DFT results

crystal	system	functional	remark	shortest bond length Ir-Ir [Å]	longest bond length Ir-Ir [Å]	bond length Ir-C (to the adsorbate) [Å]
clean Ir(111)	surface Ir atom (bonded to 9 Ir, and to C of the adsorbate; level with the adsorbate-free surface's top heavy atom) beside intact adsorbed (1,3-cyclohexadiene)(methylcyclopentadienyl)iridium, coverage 0.98 per nm²	r2SCAN+rVV10	partly dissociated, with a bond stretched by over 18%	2.69	2.78	2.10